Task: estimate the r2SCAN meta-GGA result for a neutral Ir-on-La antisite in LaIrAl6 (space group P4/mmm) (32-atom cell, from the pure elements).
Answer: E_f 4.73 eV

Task: estimate the r2SCAN meta-GGA result for Mg5Y (space group P4/mmm, no. 123).
Answer: mean atomic volume 24.1 Å³ per atom

Task: estimate the PBEsol+D3(BJ) result for a B3N2P(100) slab (space group I-4m2, no. 119) (film thickness 5.5 Å) (remark: doubtful).
Answer: work function 4.46 eV

Task: estimate the r2SCAN meta-GGA result for an ordered AgAlS0.5Se1.5(100) slab (space group C2, no. 5) (film thickness 16.3 Å).
Answer: E_vac − E_CBM 4.52 eV

Q: What does DFT (PBEsol) give for a MnCo3(100) slab (space group I4/mmm, no. 139) (film thickness 8.6 Å) (remark: doubtful)?
A: The computed Eg is 0.00 eV.

Task: estimate the HSE12s result for a CuSnSbSe3(010) slab (space group P2_1/m, no. 11) (film thickness 6.0 Å).
Answer: E_vac − E_CBM 4.15 eV

Task: estimate the DFT (PBEsol) result for a Nb dopant on a Zr site (Nb_{Zr}) in ordered Zr0.5Ti0.5Au3 (space group C2/m, no. 12) (substituted fraction x = 1/4).
Answer: density of states within about 0.4 eV of the Fermi energy 0.601 states/eV per atom

Task: estimate the DFT (PBEsol) result for a CaZn2AlSi(100) slab (space group Imm2, no. 44) (film thickness 12.0 Å).
Answer: work function 3.97 eV